{"compound": "TiTaN2", "space_group": "I41/amd", "system": "Cd migration by the interstitial mechanism, an ordered alloy", "method": "r2SCAN", "cadmium Bader net charge in the minimum-energy state [e]": 1.07, "m_Cd, lowest-energy state [Bohr magnetons]": 0, "relaxation volume Ω_rel of the lowest-energy state [Å^3]": 29.0, "closest Cd-N contact in the lowest-energy structure [Å]": 2.13, "closest Cd-Ti contact in the lowest-energy structure [Å]": 2.54}
{"compound": "one Cd adatom on free-standing graphene with an alternating N,O rim-substituted divacancy (4 substituted sites)", "system": "where the adatom comes to rest", "method": "r2SCAN+rVV10", "QB(Cd) [e]": 0.68, "Hirshfeld magnetic moment of Cd [Bohr magnetons]": 0.76, "total magnetic moment [Bohr magnetons]": 1, "shortest Cd–N interatomic distance [Å]": 2.35, "shortest Cd–O interatomic distance [Å]": 2.47}
{"compound": "sphalerite-type cadmium telluride", "system": "Os incorporated on the Cd sublattice (OsCd), charge +2, atom: Cd with 4 Te at 2.81 to 2.98 Å, 4.6 Å from the defect", "method": "r2SCAN", "ground-state Bader charge of Cd [e]": 0.59, "Δq_Bader(Cd) relative to the pristine bulk [e]": -0.01}
{"compound": "hafnium carbide", "space_group": "Fm-3m, cubic", "system": "Cd diffusion via vacancies, replacing hafnium, with a hafnium-site vacancy as its partner", "method": "r2SCAN", "QTAIM (Bader) net atomic charge of Cd at the saddle point [e]": 0.59, "Cd magnetic moment at the saddle point [Bohr magnetons]": 0, "relaxation volume at the saddle point [Å^3]": 5.5, "shortest Cd–C separation in the transition-state geometry [Å]": 2.32, "shortest Cd–Hf separation in the transition-state geometry [Å]": 2.97}